DFT results

With r²SCAN+rVV10, we obtain for Cs4SrGe3Se9 in R3 a Cs 5p orbital occupancy per atom of 6.0, a barycentre of the filled part of the Cs 5p band referenced to the valence band edge Ev of -7.82 eV, a Ge 4s orbital occupancy per atom of 1.3, a barycentre of the filled part of the Ge 4s band referenced to the valence band edge Ev of -9.07 eV, a Ge 4p orbital occupancy per atom of 2.3 and a Se 4p orbital occupancy per atom of 4.8. With r²SCAN+rVV10, we obtain for UAcK2Se4 in P2/m a U 5f orbital occupancy per atom of 3.1, a barycentre of the filled part of the U 5f band referenced to the valence band edge Ev of -0.56 eV, a Se 4p orbital occupancy per atom of 4.8 and a barycentre of the filled part of the Se 4p band referenced to the valence band edge Ev of -3.36 eV. Calculations on Ba7Sb4O in C2/m with r²SCAN+rVV10 yield an O 2p orbital occupancy per atom of 5.3 and a barycentre of the filled part of the O 2p band referenced to the valence band edge Ev of -2.20 eV. Calculations on Ru4Hf3P4 in Immm with r2SCAN yield a Hf 5d orbital occupancy per atom of 3.1, a normalized first moment of the occupied Hf 5d projected density of states about EF of -3.31 eV, a Ru 4d orbital occupancy per atom of 7.3, a normalized first moment of the occupied Ru 4d projected density of states about EF of -3.10 eV, a P 3p orbital occupancy per atom of 3.5 and a normalized first moment of the occupied P 3p projected density of states about EF of -5.36 eV. Calculations on Pb2Tl3SbS6 in C2/m with r²SCAN+rVV10 yield a Sb 5s orbital occupancy per atom of 1.4, a barycentre of the filled part of the Sb 5s band referenced to the valence band edge Ev of -10.45 eV, a Sb 5p orbital occupancy per atom of 2.4, a S 3p orbital occupancy per atom of 4.6 and a barycentre of the filled part of the S 3p band referenced to the valence band edge Ev of -2.49 eV. With r²SCAN+U, we obtain for Ra2Pu2O7 in Imma a Pu 6d orbital occupancy per atom of 1.6, a barycentre of the filled part of the Pu 6d band referenced to the valence band edge Ev of -3.35 eV, a Pu 5f orbital occupancy per atom of 4.6, a barycentre of the filled part of the Pu 5f band referenced to the valence band edge Ev of -1.93 eV, an O 2p orbital occupancy per atom of 4.8 and a barycentre of the filled part of the O 2p band referenced to the valence band edge Ev of -2.48 eV. Calculations on C14H12N6S2 in P-1 with r²SCAN+rVV10 yield a S 3p orbital occupancy per atom of 3.8 and a barycentre of the filled part of the S 3p band referenced to the valence band edge Ev of -3.83 eV. With r2SCAN, we obtain for ordered TiIn0.2Al0.8 in P4/mmm a Ti 3d orbital occupancy per atom of 3.0, a normalized first moment of the occupied Ti 3d projected density of states about EF of -1.35 eV, an In 5s orbital occupancy per atom of 1.0, a normalized first moment of the occupied In 5s projected density of states about EF of -6.42 eV, an In 5p orbital occupancy per atom of 2.4 and a normalized first moment of the occupied In 5p projected density of states about EF of -3.32 eV. Calculations on MnYCsSe3 in Cmcm with r²SCAN+rVV10 yield a Cs 5p orbital occupancy per atom of 6.0, a barycentre of the filled part of the Cs 5p band referenced to the valence band edge Ev of -7.99 eV, an Y 4d orbital occupancy per atom of 1.8, a Mn 3d orbital occupancy per atom of 5.4, a barycentre of the filled part of the Mn 3d band referenced to the valence band edge Ev of -2.46 eV and a Se 4p orbital occupancy per atom of 4.9. Calculations on Sn2AgPd in P-3m1 with r2SCAN yield a Sn 5p orbital occupancy per atom of 2.6 and a normalized first moment of the occupied Sn 5p projected density of states about EF of -2.95 eV. With r2SCAN, we obtain for PdCoLaSi2 in I-4m2 a La 5d orbital occupancy per atom of 2.3, a normalized first moment of the occupied La 5d projected density of states about EF of -2.65 eV, a La 4f orbital occupancy per atom of 0.2, a normalized first moment of the occupied La 4f projected density of states about EF of -2.11 eV, a Co 3d orbital occupancy per atom of 7.8 and a normalized first moment of the occupied Co 3d projected density of states about EF of -2.24 eV. With r2SCAN, we obtain for K2TlF3 in C2/m a F 2p orbital occupancy per atom of 5.8 and a barycentre of the filled part of the F 2p band referenced to the valence band edge Ev of -2.13 eV. Calculations on ZrTaFe2 in P4/mmm with r2SCAN yield a Zr 4d orbital occupancy per atom of 3.2, a normalized first moment of the occupied Zr 4d projected density of states about EF of -2.29 eV, a Ta 5d orbital occupancy per atom of 4.1, a normalized first moment of the occupied Ta 5d projected density of states about EF of -2.77 eV, a Fe 3d orbital occupancy per atom of 6.9 and a normalized first moment of the occupied Fe 3d projected density of states about EF of -1.98 eV. Calculations on GaAg3Mg6 in P21/m with r2SCAN yield an Ag 4d orbital occupancy per atom of 9.9, a normalized first moment of the occupied Ag 4d projected density of states about EF of -5.47 eV, a Ga 4s orbital occupancy per atom of 1.7, a normalized first moment of the occupied Ga 4s projected density of states about EF of -6.16 eV, a Ga 4p orbital occupancy per atom of 3.5 and a normalized first moment of the occupied Ga 4p projected density of states about EF of -2.65 eV. Calculations on MoCdTlF7 in Cmcm with r²SCAN+U yield a Tl 6s orbital occupancy per atom of 1.9, a barycentre of the filled part of the Tl 6s band referenced to the valence band edge Ev of -2.72 eV, a Tl 6p orbital occupancy per atom of 0.3, a barycentre of the filled part of the Tl 6p band referenced to the valence band edge Ev of -4.17 eV, a Cd 4d orbital occupancy per atom of 9.9 and a barycentre of the filled part of the Cd 4d band referenced to the valence band edge Ev of -6.58 eV. With r2SCAN, we obtain for AuPdTaTi in P4mm an Au 5d orbital occupancy per atom of 9.5 and a normalized first moment of the occupied Au 5d projected density of states about EF of -5.35 eV. With r2SCAN, we obtain for LiPbP3O9 in P-1 a Pb 6s orbital occupancy per atom of 1.9, a barycentre of the filled part of the Pb 6s band referenced to the valence band edge Ev of -4.43 eV, a Pb 6p orbital occupancy per atom of 0.8, a barycentre of the filled part of the Pb 6p band referenced to the valence band edge Ev of -3.81 eV, a P 3p orbital occupancy per atom of 1.1 and a barycentre of the filled part of the P 3p band referenced to the valence band edge Ev of -5.95 eV. Calculations on La2YCo2B2N3 in I4/mmm with r2SCAN yield a Co 3d orbital occupancy per atom of 7.9, a normalized first moment of the occupied Co 3d projected density of states about EF of -1.54 eV, a B 2p orbital occupancy per atom of 2.2, a normalized first moment of the occupied B 2p projected density of states about EF of -3.87 eV, a N 2p orbital occupancy per atom of 4.0 and a normalized first moment of the occupied N 2p projected density of states about EF of -3.23 eV. Calculations on Rb2PtClF3 in Amm2 with r2SCAN yield a Rb 4p orbital occupancy per atom of 6.0, a barycentre of the filled part of the Rb 4p band referenced to the valence band edge Ev of -9.77 eV, a Pt 5d orbital occupancy per atom of 8.4, a barycentre of the filled part of the Pt 5d band referenced to the valence band edge Ev of -1.55 eV, a Cl 3p orbital occupancy per atom of 5.5 and a barycentre of the filled part of the Cl 3p band referenced to the valence band edge Ev of -2.85 eV. Calculations on C16H11N3PtS4 in P-1 with r²SCAN+rVV10 yield a H 1s orbital occupancy per atom of 0.6, a barycentre of the filled part of the H 1s band referenced to the valence band edge Ev of -7.21 eV, a S 3p orbital occupancy per atom of 4.0 and a barycentre of the filled part of the S 3p band referenced to the valence band edge Ev of -3.96 eV. Calculations on Zn3AgLa6 in P21/m with r2SCAN yield a Zn 3d orbital occupancy per atom of 9.9 and a normalized first moment of the occupied Zn 3d projected density of states about EF of -7.05 eV. With r2SCAN, we obtain for Np5YP6 in C2/m an Y 4d orbital occupancy per atom of 1.9, a Np 6d orbital occupancy per atom of 2.3, a Np 5f orbital occupancy per atom of 4.1, a normalized first moment of the occupied Np 5f projected density of states about EF of -0.79 eV, a P 3p orbital occupancy per atom of 3.7 and a normalized first moment of the occupied P 3p projected density of states about EF of -2.54 eV. With r2SCAN, we obtain for YCaF5 in C2/c an Y 4d orbital occupancy per atom of 1.0, a barycentre of the filled part of the Y 4d band referenced to the valence band edge Ev of -2.33 eV, a F 2p orbital occupancy per atom of 5.7 and a barycentre of the filled part of the F 2p band referenced to the valence band edge Ev of -1.44 eV. With r2SCAN, we obtain for Nd2Ni7P4 in Pmn21 a Nd 5d orbital occupancy per atom of 2.5, a normalized first moment of the occupied Nd 5d projected density of states about EF of -3.24 eV, a Ni 3d orbital occupancy per atom of 8.9, a normalized first moment of the occupied Ni 3d projected density of states about EF of -2.26 eV, a P 3p orbital occupancy per atom of 3.8 and a normalized first moment of the occupied P 3p projected density of states about EF of -4.93 eV.